Si(100)-(2×1), with one I on each dimer atom, etch step (*Si)2(*SiI)SiI + H2O(g) → (*Si)2(*SiI)Si(OH) + HI(g) (H2O replacing I), 1.18 nm² cell by r2SCAN+rVV10 (remark: includes the strain of a crowded layer) → change in the slab's outward dipole per simulation cell on going from the unreacted surface to the saddle point -0.18 e Å, Hirshfeld atomic charge q(Si) of the reacting atom at the TS 0.14 e, Hirshfeld atomic charge q(I) of the reacting atom at the TS -0.25 e, Hirshfeld atomic charge q(O) of the reacting atom at the TS -0.16 e, Hirshfeld atomic charge q(H) of the reacting atom at the TS 0.08 e, change in outward dipole moment per cell after the reaction step and removal of any gaseous product, relative to the surface before the step 0.00 e Å